Calculated properties

When a Ga atom (with a share of the trapped electrons; neighbours O at 1.88, 1.90 and 1.99 Å; nearest metal Ga at 2.40 Å; 3.27 Å from the defect) at an O vacancy holding one H (charge -1; as H on metal; the missing O was bonded to 3 Ga; nearest metals Ga at 1.9 Å, Ga at 1.9 Å, Ga at 2.3 Å, Zn at 3.2 Å and Ga at 3.3 Å) in amorphous Ga-Zn-O with Ga:Zn = 2:1 is calculated with LAK on r2SCAN geometries (remark: such values missed their lab check; a learned potential made the glass; metals trap two of the electrons, and in HSE06 such forms are almost never as stable as charge +1), the ⁷¹Ga quadrupolar coupling constant C_Q is 31.4 MHz and the quadrupolar asymmetry is 0.58.

When tricarbonyl(trimethylenemethane)ruthenium adsorbed on a-Al2O3 surface covered with fluorine at 7.2 atoms/nm² (surface cell area 1.11 nm²) is calculated with transition-state theory on optB88-vdW//r2SCAN+rVV10 (remark: not checked against measurements; one patch of a glass that a learned potential made; the slab has a lower form), the kB T² d ln k_des/dT for molecular desorption at 250 °C is 1.10 eV, the log10 k_des (k_des in s⁻¹) for desorption of the intact molecule at 150 °C is 4.6, the log10 k_des (k_des in s⁻¹) for desorption of the intact molecule at 250 °C is 7.2, the log10 k_des (k_des in s⁻¹) for desorption of the intact molecule at 350 °C is 8.9 and the log10 k_des (k_des in s⁻¹) for desorption of the intact molecule at 450 °C is 10.1.

We ran ωB97M-V//ωB97X-D3(BJ) on the SiHSiH⁻ + H dissociation channel of isolated Si2H3⁻ (parent molecule: disilenyl radical) (remark: not checked against measurements) and found that its ΔE_diss(0 K) is 3.37 eV.

When the H_i–H_i pair in hafnon (HfSiO4) (charge -1, spin 1/2, about C2 symmetry, nucleus: Si with 4 O at 1.63 to 1.64 Å, 2.22 Å from the atom with the most spin, mean of 2 alike) is calculated with HSE06 hybrid DFT (remark: this charge is never the stable one; the isotropic part lacks core polarization), the isotropic HFCC of ²⁹Si is 8.04 MHz and the anisotropic ²⁹Si hyperfine constant b (A∥ = a + 2b) is -0.93 MHz.

We ran DLPNO-CCSD(T)/CBS//B3LYP-D4 plus ωB97M-V/SMD solvation with no outer waters on the substitution of C2H3N3 for H2O in aqueous [Hg(H2O)6]²⁺ to form [Hg(C2H3N3)(H2O)5]²⁺ (ligand, in any protonation state: 1,2,4-triazole) (remark: the same calculation in ωB97M-V/SMD missed its lab check; the method's mean absolute error on like measurements is 9.5 log units) and found that its log K for binding at 25 °C is 4.3.

When Ta(NH)Br2* → TaNBr2* + H* on the N-terminated ε-TaN(10-11) surface is calculated with optB88-vdW//rev-vdW-DF2 (remark: the same calculation in rev-vdW-DF2 missed its lab check), the activation energy (Ea) relative to the adsorbed reactant state is 1.07 eV.

When a Hf atom (bonded to 7 O at 2.00 to 2.27 Å; 5.2 Å into the monoclinic HfO2(010) from the electrode's outer plane) in a stack of monoclinic HfO2(010) between Pt(111) electrodes is calculated with r2SCAN meta-GGA (remark: one small model of the interface), the topological (Bader) charge of Hf in the ground state is 2.72 e and the electron gain on the core-hole atom in bands within about 1 eV of the Fermi level is 0.11.

We ran r2SCAN + Landauer transport on the S-doped Σ5 (001) twist grain boundary of fcc Rh (replacing Rh, 1.38 solute atoms per nm²) (remark: this method missed its lab check on pure metals' clean boundaries; may not be converged) and found that its solute-induced increase in specific grain boundary resistance is 0.065 fΩ m², its area-specific resistance is 0.463 fΩ m², its mean electron reflection probability is 52.4 % and its Landauer conductance per unit area is 1.133 ×10¹⁵ S/m².